Q: What does vdW-DF2 give for neutral Ge_Si (next to 3 Ge, 2 Si, 2 V and 3 W) in orthorhombic VWGeSi₃ (space group Amm2) (36-atom supercell)?
A: The electronic density of states near the Fermi level (within about 0.4 eV) is 0.334 states/eV per atom.

Q: What does r²SCAN give for Au substituting for Pt in CaLaPt4 (space group F-43m) (1 in 16)?
A: The electronic density of states near the Fermi level (within about 0.4 eV) is 0.526 states/eV per atom.

Task: estimate the WC result for orthorhombic Sb₃Te₄ (space group Cmmm).
Answer: electronic density of states near the Fermi level (within about 0.4 eV) 0.387 states/eV per atom

Task: estimate the r²SCAN result for Fe substituting for Co in CoHfF6 (space group Fm-3m) (1 in 4) (remark: doubtful: the run may have ended in a false, metastable or unconverged electronic or spin state).
Answer: electronic density of states near the Fermi level (within about 0.4 eV) 0.413 states/eV per atom and spin polarization near E_F -100 %

Q: What does HSE give for neutral Vac_Al in monoclinic ordered In₀.₆Al₀.₄As (space group C2/m) (30-atom supercell)?
A: The electronic density of states near the Fermi level (within about 0.4 eV) is 0.430 states/eV per atom.

Q: What does HSE12s give for D0c Pt₃Al?
A: The electronic density of states near the Fermi level (within about 0.4 eV) is 0.392 states/eV per atom.

Task: estimate the BEEF-vdW result for Sb_Te (site 1 of 4) in hexagonal WTiMo₂Te₈ (space group P6̄m2) (1 out of 24).
Answer: electronic density of states near the Fermi level (within about 0.4 eV) 0.436 states/eV per atom

Q: What does HSE give for neutral Vac_Sc in monoclinic ScMnCo₂C (space group P2/m) (30-atom supercell)?
A: The electronic density of states near the Fermi level (within about 0.4 eV) is 0.247 states/eV per atom, the spin polarization near E_F is 32.76 %, the total spin magnetic moment of the cell is 34.17 μ_B and the largest local spin magnetic moment μ_spin is 3.197 μ_B.

Task: estimate the OFR2 result for neutral Vac_As in trigonal HfNi₂As₂ (space group P3̄m1) (30-atom supercell).
Answer: electronic density of states near the Fermi level (within about 0.4 eV) 0.647 states/eV per atom

Q: What does GGA-PBEsol give for tetragonal Sc₇TaAg₄Zn₄ (space group I4/mmm) (pair in the middle configuration)?
A: The electronic density of states near the Fermi level (within about 0.4 eV) is 0.877 states/eV per atom and the defect pairing energy (negative when pairing is favourable) is -0.189 eV.

Task: estimate the SOGGA11 result for a neutral Ga vacancy in V2CoGa (space group P4/mmm) (32-atom cell).
Answer: electronic density of states near the Fermi level (within about 0.4 eV) 1.265 states/eV per atom

Task: estimate the r²SCAN result for N_C in tetragonal LaMo₂Si₂C (space group P4/mmm) (with 25% nitrogen).
Answer: electronic density of states near the Fermi level (within about 0.4 eV) 0.482 states/eV per atom

Task: estimate the r²SCAN result for Mo_Nb in tetragonal NbCuIn₂ (space group P4/mmm) (1 out of 8).
Answer: electronic density of states near the Fermi level (within about 0.4 eV) 0.328 states/eV per atom

Task: estimate the vdW-DF2 result for I_Se (5-fold site) in triclinic Pd₃Se₄ (space group P1̄) (1 out of 20).
Answer: electronic density of states near the Fermi level (within about 0.4 eV) 0.504 states/eV per atom

Task: estimate the HSE result for neutral Vac_Ti (next to 8 Ti) in tetragonal Ti₅Nb₂Au (space group I4/mmm) (32-atom supercell).
Answer: electronic density of states near the Fermi level (within about 0.4 eV) 0.983 states/eV per atom

Task: estimate the r²SCAN result for a neutral Cu vacancy in Ti2Pt2Cu2InAl (space group P-4m2) (32-atom cell).
Answer: electronic density of states near the Fermi level (within about 0.4 eV) 0.442 states/eV per atom

Q: What does HSE give for Al substituting for Ge (next to 2 Ge, 4 Mo and 5 Ti) in Ti4Mo2Ge5 (space group C2/c) (1 in 20)?
A: The electronic density of states near the Fermi level (within about 0.4 eV) is 0.405 states/eV per atom.

Task: estimate the GGA-PBEsol result for In_Si in tetragonal Zr₂Ti₂GeSi (space group P4mm) (1 out of 4).
Answer: electronic density of states near the Fermi level (within about 0.4 eV) 0.876 states/eV per atom

Task: estimate the HSE result for YNb2Pd9 (space group P4/mmm).
Answer: electronic density of states near the Fermi level (within about 0.4 eV) 0.708 states/eV per atom

Q: What does HISS give for Ge substituting for Co in Co2HfSi2 (space group I4/mmm) (1 in 10)?
A: The electronic density of states near the Fermi level (within about 0.4 eV) is 0.289 states/eV per atom.

Q: What does GGA-PBEsol give for neutral Co_Fe in tetragonal FeCo₃Pt₄ (space group I4/mmm) (32-atom supercell)?
A: The electronic density of states near the Fermi level (within about 0.4 eV) is 1.087 states/eV per atom, the spin polarization near E_F is -51.17 %, the total spin magnetic moment of the cell is 39.26 μ_B and the largest local spin magnetic moment μ_spin is 3.016 μ_B.

Task: estimate the AM05 result for tetragonal Ca₂InBi₅ (space group I4/mmm).
Answer: electronic density of states near the Fermi level (within about 0.4 eV) 0.505 states/eV per atom

Q: What does optB88-vdW give for neutral Vac_S (site 1 of 3) in monoclinic PdNb₂S₆ (space group C2/m) (27-atom supercell)?
A: The electronic density of states near the Fermi level (within about 0.4 eV) is 0.303 states/eV per atom.

Q: What does HSE give for As_Si in tetragonal V₅MnSi₂ (space group P4̄m2) (1 out of 8) (remark: doubtful: the average over energy may be far from the value at the Fermi level itself, and can even change the other way)?
A: The electronic density of states near the Fermi level (within about 0.4 eV) is 0.345 states/eV per atom.

Q: What does HSE give for neutral Zn_Cu (13-fold site) in tetragonal TaCu₃Zn₂ (space group P4/mmm) (24-atom supercell)?
A: The electronic density of states near the Fermi level (within about 0.4 eV) is 0.301 states/eV per atom.

Task: estimate the r²SCAN result for neutral Vac_Ag (site 2 of 5) in tetragonal Ag₁₂CuIn₃ (space group P4/mmm) (32-atom supercell).
Answer: electronic density of states near the Fermi level (within about 0.4 eV) 0.306 states/eV per atom

Q: What does rMS-RPBEl give for a neutral Ba vacancy (14-fold site) in Ba5Pt2In (space group Fmmm) (32-atom cell)?
A: The electronic density of states near the Fermi level (within about 0.4 eV) is 0.725 states/eV per atom.

Task: estimate the r²SCAN result for neutral Vac_Mn (next to 6 Co and 2 Ni) in orthorhombic Mn₆Co₅Ni (space group Immm) (24-atom supercell).
Answer: electronic density of states near the Fermi level (within about 0.4 eV) 0.748 states/eV per atom, spin polarization near E_F 22.89 %, total spin magnetic moment of the cell 53.62 μ_B and largest local spin magnetic moment μ_spin 3.412 μ_B

Q: What does GGA-PBEsol give for Pd substituting for Ni (6-fold site) in Ni2AuSe3 (space group P-3m1) (1 in 12)?
A: The electronic density of states near the Fermi level (within about 0.4 eV) is 0.380 states/eV per atom.

Task: estimate the LDA result for Pb_Sn in cubic Rh₇Sn (space group Fm3̄m) (1 out of 4).
Answer: electronic density of states near the Fermi level (within about 0.4 eV) 1.141 states/eV per atom

Task: estimate the r²SCAN result for a neutral Cr-on-Cu antisite in BaCuCrAs2 (space group I-4m2) (25-atom cell).
Answer: electronic density of states near the Fermi level (within about 0.4 eV) 0.397 states/eV per atom, spin polarization near E_F 96.82 %, total spin magnetic moment of the cell 20 μ_B and largest local spin magnetic moment μ_spin 3.376 μ_B

Task: estimate the HSE12s result for hexagonal Hf₃Nb₃CoSb₂ (space group P6̄2m).
Answer: electronic density of states near the Fermi level (within about 0.4 eV) 0.312 states/eV per atom